First-principles data

Formula, System, Method, Remark, Result
bare Pt(111) surface, "one impact of a neutral 6.8 eV Xe atom, target at 0 K, bombarded at 45° to the normal, line of incidence 1.09 and 1.00 Å from two Pt atoms in the top surface plane, when the incident particle experiences the largest force", RPBE on r2SCAN geometries, "not checked against measurements; one trajectory, not a mean", E_pot relative to the resting slab plus the isolated projectile 3.89 eV
HfO₂ (amorphous), "reaction Hf-O + NH3 → Hf-NH2 + H-O of one molecule with one Hf-O bond, bond selected as typical, Hf–O distance 2.04 Å, first shell of 6 O for the attacked Hf and 3 Hf for the leaving O, Hf–O–Hf angles involving the bond 103°, 140°", transition-state theory on r2SCAN+rVV10, not checked against measurements; a learned potential made the glass; other bonds change too; may be several orders of magnitude too high; the search is unsure in glasses with a metal; the attacked bond doesn't fully break; counted from a lower form of the glass; no tunnelling or back reaction, "lg r at 25 °C (reaction frequency r per bond in s⁻¹, gas uptake equilibrated at 1 bar) -40.7"
gas-phase dissociative electron attachment e⁻ + SiH3(SMe) → SiH3 + SMe⁻, -, PBE0-D3(BJ)//ωB97X-D3(BJ), not checked against measurements, thermochemical threshold at 0 K 1.78 eV
surface dissociation step Al(C₂H₅)₃Cl* + * → Al(C₂H₅)₃* + Cl* on Al/Ir-terminated IrAl(110), -, optB88-vdW//rev-vdW-DF2, this method puts whole depositions too far uphill; a bond is so stretched that an adsorbate may be little more than its pieces, "energy change of the surface reaction, each species adsorbed on its own -0.27 eV"
vapor-phase oxidative addition (OA) step CuI + HCl → CuHClI, -, ωB97X-D3(BJ), "a species has a lower, rearranged form; the path may end in a higher isomer of the product; a species is a high-lying triplet, not what would really form", Hirshfeld charge of the copper atom in the product 0.41 e
"clean strained Si(001)-(2×1), ε∥ = −3.0%", "reaction AsH3(g) → AsH2* + H* (dissociative adsorption) at the two atoms of one dimer (bare Si and bare Si), surface supercell of 2.22 nm²", HSE06-D3(BJ)//r2SCAN+rVV10, not checked against measurements, binding energy before reaction (negative if bound) -1.25 eV; product energy referenced to the separated reactants -2.56 eV
amorphous Al₂O₃ with 7.2 OH per 100 Å² of surface, "methanethiol adsorbed, supercell area 1.11 nm², p_gas = 10 Pa", transition-state theory on optB88-vdW//r2SCAN+rVV10, not checked against measurements; one patch of a glass that a learned potential made; the slab has a lower form, "log10 of the equilibrium fractional coverage by the intact molecule at 250 °C, ignoring reactions -5.2"
threefold-coordinated (sp²) amorphous BN, "reaction B-N + H2 → B-H + H-N of one molecule with one B-N bond, one site selected for a low-lying transition state and product, d(B–N) = 1.51 Å, ∠B–N–B = 105° and 135° involving this bond, attacked B with 3 N neighbors, leaving N with 3 B", PBE0-D3(BJ) on r2SCAN+rVV10 geometries, not checked against measurements; the glass is a bond-switching model, energy of the pre-reaction complex relative to the gas-phase molecule and the bare glass 0.06 eV
tantalum-doped 2H-MoTe₂ (P63/mmc) at a doping concentration of 1.6×10²¹ cm⁻³ (12.5% of Mo sites), "non-SOC calculation, bulk layered phase, ordered array of charge-neutral dopants, undoped lattice constants from r2SCAN+rVV10", LAK on r2SCAN+rVV10 geometries, the same calculation in HSE06 missed its lab check, rigid-band m*_opt of the dopant-free host at matched hole concentration 1.38 mₑ; unscreened Drude plasma frequency of the pure host with equivalent rigid-band hole doping 1.27 eV
reaction Ru(acac)2(CO)2* → Ru(acac)(CO)2* + acac* on Ru(0001) precovered with 5.7 NH per nm², "1.59 nm² cell, acac: acetylacetonate", optB88-vdW//rev-vdW-DF2, the same calculation in rev-vdW-DF2 missed its lab check on clean surfaces' barriers; any barrier to entering the layer is left out; DFT didn't follow the whole path, TS energy vs. gas-phase reactant -1.48 eV
"polar orthorhombic (Pca2_1) ZrO₂, La on 6.25% of cation sites, Ga on 6.25% of cation sites, compensating O vacancies on 3.12% of O sites", "σ = 0, Zr₂₈La₂Ga₂O₆₂ SQS (one configuration), monodomain, direction 1 = longest axis, direction 3 = +P defined from the fluorite structure", HSE06 hybrid DFT, not checked against measurements; the polar phase is strongly distorted, "piezoelectric modulus d33 -0.4 pm/V; piezoelectric modulus d31 2.0 pm/V; piezoelectric modulus d32 -6.2 pm/V; piezoelectric modulus d15 -3.3 pm/V; piezoelectric modulus d24 16.1 pm/V; effective d33,f of a film clamped by its substrate, along c -2.10 pm/V"
an extra Mo atom in amorphous In2O3, mean over cells' lowest sites, HSE06 on r2SCAN geometries, "not checked against measurements; a learned potential made the glass; an electronic state is unsure; charge or spin leaves the guest in some cells; a charge between them is left out, as it didn't stay on the guest; inside a band", E(6+/0) - E_VBM 2.41 eV